Calculated properties

BaS3 (P21212), (001) surface, ending in S over S and BaS | r2SCAN+rVV10 | filled surface states above valence top 0.63 eV | tensile surface stress averaged over directions 0.0 N/m
4H-aluminum nitride (No. 186), substitutional Mg on the Al site, position 2a, x/a = 0, y/b = 0, z/c = 0 | r2SCAN with HSE06 band edges (remark: further charges may be stable) | emission width at 300 K (electron capture at charge 0) 0.55 eV
rhombohedral GaO6RhSr3(01-12) surface (No. 167), terminated by half a layer of SrGa over O | r²SCAN | tensile surface stress averaged over directions 0.2 N/m
ZrGe0.75Si0.25 (Pnma), random alloy | r²SCAN | mean nearest neighbour distances (Zr–Ge) 2.83 Å | mean nearest neighbour distances (Zr–Si) 2.81 Å | mean nearest neighbour distances (Ge–Ge) 2.63 Å | mean nearest neighbour distances (Ge–Si) 2.57 Å | mean nearest neighbour distances (Si–Si) 2.50 Å
4H-silicon carbide, Mn interstitial defect, in the growth environment that most promotes this defect | r2SCAN with HSE06 band edges (remark: further charges may be stable) | formation energy with Fermi level at valence band top (charge -2) 12.02 eV | formation energy with Fermi level at valence band top (charge -3) 15.68 eV
Lu2Ru1.25Ti0.75O7 (No. 227), random substitutional alloy | r²SCAN | volume 11.5 Å³/atom
L12 FeNi3(110) surface, terminated by half a layer of Ni over FeNi | r²SCAN | moment within spheres of topmost atoms (Ni) 0.87 μB | moment within spheres of topmost atoms (Fe) 3.26 μB
Al0.933Mn0.067Sb (F-43m), random alloy | r2SCAN+rVV10 | volume 29.2 Å³/atom
monoclinic yttrium fluoroselenide (No. 11), H interstitial defect, in the growth environment that most promotes this defect | r2SCAN with HSE06 band edges | formation energy with Fermi level at valence band top (charge +1) 0.32 eV | formation energy with Fermi level at valence band top (charge 0) 2.73 eV | formation energy with Fermi level at valence band top (charge -1) 3.62 eV | formation energy with Fermi level at valence band top (charge -2) 6.91 eV | formation energy with Fermi level at valence band top (charge -3) 10.65 eV
cubic lanthanum chromite(211) surface (No. 221), terminated by half a layer of O over LaCrO, from the bulk band edges | r2SCAN+U | electron affinity 2.70 eV
trigonal barium zinc niobate (No. 164), substitutional F on the O site, site multiplicity 6, Wyckoff letter i, coordinates 0.17, 0.83, 0.68 | r2SCAN with HSE06 band edges (remark: further charges may be stable) | unpaired electrons (charge +1) 0.00 | unpaired electrons (charge 0) 1
orthorhombic Au2Cs2S4Sn(011) surface (No. 70), terminated by Cs over S | r2SCAN+rVV10 | outer atoms move out from slab middle (Cs) -0.12 Å